Computed values

WC run on SnCu3 (space group #194), +1% biaxial strain in the (0001) plane finished: density of electronic states g(E) within roughly 0.2 eV on either side of the Fermi level = 0.289 states/eV per atom
r²SCAN+SOC run on LaPtAsF (space group P4/nmm) finished: density of electronic states g(E) within roughly 0.2 eV on either side of the Fermi level = 0.651 states/eV per atom
r2SCAN run on Mo2TiSiC4 (space group #156) finished: density of electronic states g(E) within roughly 0.2 eV on either side of the Fermi level = 0.333 states/eV per atom
HISS run on Ta5Si (space group #166) (remark: doubtful: the cells may differ in a second way, such as a distortion that only some of them made, so their differences needn't come from the stated change) finished: density of electronic states g(E) within roughly 0.2 eV on either side of the Fermi level = 0.317 states/eV per atom
mBEEF run on ordered Sn0.5Ge0.5 (space group #216) finished: density of electronic states g(E) within roughly 0.2 eV on either side of the Fermi level = 0.015 states/eV per atom
optB88-vdW run on Ti2ZrS5Se (space group P3m1) finished: density of electronic states g(E) within roughly 0.2 eV on either side of the Fermi level = 0.167 states/eV per atom
BEEF-vdW run on WCdN2 (space group #186) finished: density of electronic states g(E) within roughly 0.2 eV on either side of the Fermi level = 0.193 states/eV per atom
r2SCAN run on Mo4WNb (space group #65) finished: density of electronic states g(E) within roughly 0.2 eV on either side of the Fermi level = 0.471 states/eV per atom, Drude plasma energy ħω_p averaged over directions = 7.208 eV, direction-averaged ρλ = 8.376 10⁻¹⁶ Ω m²
r²SCAN+D3(BJ)-ATM run on Sc4SbTe4 (space group #12), -3% uniaxial strain along [001] finished: density of electronic states g(E) within roughly 0.2 eV on either side of the Fermi level = 0.329 states/eV per atom, ΔE vs. the undeformed cell = 5.298 meV atom⁻¹, σ_uniaxial (tensile > 0) = -2.082 GPa
HSE06 run on Al2Y6O (space group #225) finished: density of electronic states g(E) within roughly 0.2 eV on either side of the Fermi level = 0.726 states/eV per atom
optB88-vdW run on InRh3Mg2 (space group #65), -2.25% uniaxial strain along [100] finished: density of electronic states g(E) within roughly 0.2 eV on either side of the Fermi level = 0.419 states/eV per atom, ΔE vs. the undeformed cell = 4.520 meV atom⁻¹, σ_uniaxial (tensile > 0) = -4.014 GPa
LDA run on ordered Sn0.5Ge0.2Si0.3 (space group #44), -0.8% biaxial strain in the (100) plane finished: density of electronic states g(E) within roughly 0.2 eV on either side of the Fermi level = 0.123 states/eV per atom, ΔE vs. the undeformed cell = 0.987 meV atom⁻¹, ⟨σ_∥⟩ (tension positive) = -0.701 GPa
LDA run on SnNi2Ti (space group #225) finished: density of electronic states g(E) within roughly 0.2 eV on either side of the Fermi level = 0.638 states/eV per atom, mean carrier speed at the Fermi energy = 3.120 10⁵ m/s
PBEsol run on PtCuAl2 (space group I-4m2) finished: density of electronic states g(E) within roughly 0.2 eV on either side of the Fermi level = 0.223 states/eV per atom, mean carrier speed at the Fermi energy = 8.232 10⁵ m/s, Voigt–Reuss–Hill shear modulus = 64.58 GPa, VRH Young's modulus = 171.9 GPa, C11 = 242.5 GPa, C12 = 158.9 GPa
LDA run on YAu2Ga2 (space group I4/mmm) finished: density of electronic states g(E) within roughly 0.2 eV on either side of the Fermi level = 0.439 states/eV per atom
r2SCAN run on Fe7NiN2 (space group I4/mmm) finished: density of electronic states g(E) within roughly 0.2 eV on either side of the Fermi level = 0.582 states/eV per atom, largest atomic spin magnetic moment = 3.125 μB